Simulation summary

* Y5MgPd6 in Immm: r²SCAN real dielectric function ε_1(633 nm) -7.9, imaginary relative permittivity (2nk) at 633 nm 6.7
* Na4Pb in I4/m, tetragonal: r²SCAN real dielectric function ε_1(633 nm) -2.8, imaginary relative permittivity (2nk) at 633 nm 11
* Y5SnTe5 in C2/m, monoclinic: r2SCAN+rVV10 real dielectric function ε_1(633 nm) 7.3, imaginary relative permittivity (2nk) at 633 nm 5.7
* Y4PdAg2Al in R-3m, rhombohedral: r²SCAN real dielectric function ε_1(633 nm) -2.1, imaginary relative permittivity (2nk) at 633 nm 10
* RhGaSn3 in C2/m: r²SCAN real dielectric function ε_1(633 nm) -1.2, imaginary relative permittivity (2nk) at 633 nm 34
* Sr2Pd3CuSi4 in P-4m2, tetragonal: r²SCAN real dielectric function ε_1(633 nm) -12, imaginary relative permittivity (2nk) at 633 nm 10
* Zr2Fe3Co in R-3m: r²SCAN real dielectric function ε_1(633 nm) -0.82, imaginary relative permittivity (2nk) at 633 nm 26
* α-MoSi2 in I4/mmm: r²SCAN real dielectric function ε_1(633 nm) 23, imaginary relative permittivity (2nk) at 633 nm 6.9
* BaNiRuP2 in I-4m2, tetragonal: r²SCAN real dielectric function ε_1(633 nm) 0.23, imaginary relative permittivity (2nk) at 633 nm 12
* SrY3 in P-6m2, hexagonal: r²SCAN real dielectric function ε_1(633 nm) -1.5, imaginary relative permittivity (2nk) at 633 nm 19
* Ca2AgAl3 in P63/mmc: r²SCAN real dielectric function ε_1(633 nm) -1.8, imaginary relative permittivity (2nk) at 633 nm 16
* LaAuZn2Ge in I4mm, tetragonal: r²SCAN real dielectric function ε_1(633 nm) 0.56, imaginary relative permittivity (2nk) at 633 nm 24